Simulation summary

formula, space group, case, method, net magnetic moment μ [μB per atom]
Mn2NiZnAl4, Pmmm, "(001) in-plane biaxial strain of -4.5%, no out-of-plane cell relaxation", PBE, 0.53